Simulation summary

Task: estimate the r2SCAN result for the Sr₂VN₃(010) surface (space group C2/c, monoclinic).
Answer: ionization potential (IP) 2.3 eV

Task: estimate the r2SCAN+rVV10 result for HfSnO₃ (space group R3̄, rhombohedral).
Answer: mass density 6.74 g/cm3, ΔE vs. competing phases 149 meV atom⁻¹ and E_coh 6.50 eV per atom

Task: estimate the RPA, on RPBE's structures result for the TbNiGe(010) surface (space group Pnma, orthorhombic).
Answer: E_ads^RPA(CO) -1.33 eV

Task: estimate the r2SCAN result for NiAgIn4 (space group P4/mmm).
Answer: mass density 8.02 g/cm3, ΔE vs. competing phases 9 meV atom⁻¹, E_coh 2.97 eV per atom and N(EF) 0.36 per eV per atom

Task: estimate the r2SCAN+rVV10 result for La4Sb3 (space group I-43d).
Answer: shear modulus of elasticity 30 GPa and Young's modulus E 77 GPa

Q: What does r2SCAN give for the (221) surface of Zr8N7 (space group C2/m) (remark: on (221), next to Zr)?
A: The DFT-r2SCAN reaction barrier for H₂ dissociation from the adsorbed molecular precursor is 0.41 eV, the r2SCAN H₂(g) dissociative chemisorption barrier is 0.2 eV, the r2SCAN dissociative adsorption energy of H₂ (adjacent fragments) is -1.19 eV and the transition-state energy ETS for dissociative adsorption of H₂ (r²SCAN) is 0.20 eV.

Task: estimate the r2SCAN+rVV10 result for GdRhTe (space group F4̄3m, cubic).
Answer: maximum magnetic moment on an individual atom 7.04 μ_B, saturation magnetization 1.18 T and energy change from FM to the most stable non-FM ordering 3 meV per magnetic atom

Q: What does r2SCAN give for the Tb₃Cu₂Ge₄(001) surface (space group C2/m, monoclinic)?
A: The work function φ is 4.2 eV.

Task: estimate the r2SCAN result for Zr₅InPb₃ (space group P6₃/mcm, hexagonal).
Answer: cell volume per atom 23 Å³/atom

Q: What does r2SCAN+rVV10 give for the NaGeSbO₅(201̄) surface (space group C2/c, monoclinic)?
A: The surface energy per unit area is 1.4 J/m2.

Q: What does HSE06 give for LiCrSi₂O₆ (space group C2/c, monoclinic)?
A: The net magnetic moment μ is 0.0 Bohr magnetons per atom.

Q: What does r2SCAN+U give for Na₃Cu₂FeO₆ (space group C2/m, monoclinic)?
A: The calculated E_gap is 0.9 eV.